- VCr2AlB4 (Pmmm): DFT-PBEsol (remark: without LO-TO splitting) highest Γ-point phonon frequency 917 1/cm